Computed values

According to phonons at Γ and the response to a field (r²SCAN+rVV10), Ag3Sn2Ge3P6 (#217) (temperature: 900, bands: hse06, carriers: electrons, doping: 19) has a static permittivity, as AMSET was given it of 24.5 and a polar phonon's effective energy of 17 meV.